{"compound": "LiYF4(112) (scheelite structure) covered by Ag(111)", "method": "r2SCAN+rVV10", "separation between the metal and substrate slabs [Å]": 2.43}
{"compound": "Nb2O5(110) (B-type pentoxide structure) covered by Fe(110)", "method": "r2SCAN+rVV10", "separation between the metal and substrate slabs [Å]": 1.47}
{"compound": "YVO4(100) (zircon structure) covered by Ir(001)", "method": "r2SCAN+rVV10", "separation between the metal and substrate slabs [Å]": 1.91}
{"compound": "Nb(110) on LiTaO3(11−20) (lithium niobate structure)", "method": "r2SCAN+rVV10", "separation between the metal and substrate slabs [Å]": 1.19}
{"compound": "MgWO4(010) (wolframite structure) covered by Ni(001)", "method": "r2SCAN+rVV10", "separation between the metal and substrate slabs [Å]": 1.92}
{"compound": "Ni(001) on WO3(−101) (monoclinic tungsten trioxide structure)", "method": "r2SCAN+rVV10", "separation between the metal and substrate slabs [Å]": 1.46}
{"compound": "NaTaO3(001) (orthorhombic perovskite structure) covered by Ta(110)", "method": "r2SCAN+rVV10", "separation between the metal and substrate slabs [Å]": 1.22}
{"compound": "LaAlO3(11−20) (rhombohedral perovskite structure) covered by TiAl(101)", "method": "r2SCAN+rVV10", "separation between the metal and substrate slabs [Å]": 1.40}
{"compound": "In2O3(110) (bixbyite structure) covered by Ir(001)", "method": "r2SCAN+rVV10", "separation between the metal and substrate slabs [Å]": 1.53}
{"compound": "HfO2(210) (polar orthorhombic hafnia structure) covered by Ir(111)", "method": "r2SCAN+rVV10", "separation between the metal and substrate slabs [Å]": 2.01}
{"compound": "Cu(001) on TeO2(101) (paratellurite structure)", "method": "r2SCAN+rVV10", "separation between the metal and substrate slabs [Å]": 1.89}
{"compound": "HfSiO4(100) (zircon structure) covered by Pt(001)", "method": "r2SCAN+rVV10", "separation between the metal and substrate slabs [Å]": 1.80}
{"compound": "Pt(001) on MgGa2O4(001) (spinel structure)", "method": "r2SCAN+rVV10", "separation between the metal and substrate slabs [Å]": 2.19}
{"compound": "KTaO3(110) (cubic perovskite structure) covered by Nb(110)", "method": "r2SCAN+rVV10", "separation between the metal and substrate slabs [Å]": 1.37}
{"compound": "Al2O3(11−20) (corundum structure) covered by Cu(111)", "method": "r2SCAN+rVV10", "separation between the metal and substrate slabs [Å]": 1.79}
{"compound": "CaSnO3(001) (orthorhombic perovskite structure) covered by Ag(111)", "method": "r2SCAN+rVV10", "separation between the metal and substrate slabs [Å]": 2.07}
{"compound": "CaSnO3(001) (orthorhombic perovskite structure) covered by Ir(111)", "method": "r2SCAN+rVV10", "separation between the metal and substrate slabs [Å]": 1.90}
{"compound": "Pt(001) on La2SiO5(100) (X1 oxyorthosilicate structure)", "method": "r2SCAN+rVV10", "separation between the metal and substrate slabs [Å]": 2.20}
{"compound": "TiO2(110) (rutile structure) covered by Fe(110)", "method": "r2SCAN+rVV10", "separation between the metal and substrate slabs [Å]": 1.37}
{"compound": "Ga2O3(100) (β-gallia structure) covered by Re(0001)", "method": "r2SCAN+rVV10", "separation between the metal and substrate slabs [Å]": 2.23}
{"compound": "LaPO4(010) (monazite structure) covered by Rh(001)", "method": "r2SCAN+rVV10", "separation between the metal and substrate slabs [Å]": 1.96}
{"compound": "TiC(110) (rock salt structure) covered by Cr(110)", "method": "r2SCAN+rVV10", "separation between the metal and substrate slabs [Å]": 1.41}
{"compound": "MgTiO3(10−14) (ilmenite structure) covered by CuAu(101)", "method": "r2SCAN+rVV10", "separation between the metal and substrate slabs [Å]": 1.92}
{"compound": "Ta2O5(111) (B-type pentoxide structure) covered by Ir(111)", "method": "r2SCAN+rVV10", "separation between the metal and substrate slabs [Å]": 1.93}
{"compound": "Y2SiO5(−111) (X2 oxyorthosilicate structure) covered by Pt(111)", "method": "r2SCAN+rVV10", "separation between the metal and substrate slabs [Å]": 2.10}
{"compound": "AlF3(11−20) (rhombohedral trifluoride structure) covered by W(110)", "method": "r2SCAN+rVV10", "separation between the metal and substrate slabs [Å]": 2.04}
{"compound": "Co(0001) on Y2SiO5(001) (X2 oxyorthosilicate structure)", "method": "r2SCAN+rVV10", "separation between the metal and substrate slabs [Å]": 1.48}
{"compound": "Li2O(111) (antifluorite structure) covered by Ir(001)", "method": "r2SCAN+rVV10", "separation between the metal and substrate slabs [Å]": 1.98}
{"compound": "Sr2TiO4(001) (K2NiF4 structure) covered by Pb(111)", "method": "r2SCAN+rVV10", "separation between the metal and substrate slabs [Å]": 3.01}
{"compound": "ZrO2(210) (polar orthorhombic hafnia structure) covered by Rh(111)", "method": "r2SCAN+rVV10", "separation between the metal and substrate slabs [Å]": 1.83}
{"compound": "KBr(110) (rock salt structure) covered by Ba(110)", "method": "r2SCAN+rVV10", "separation between the metal and substrate slabs [Å]": 3.06}
{"compound": "Pd(001) on ZnGa2O4(001) (spinel structure)", "method": "r2SCAN+rVV10", "separation between the metal and substrate slabs [Å]": 1.54}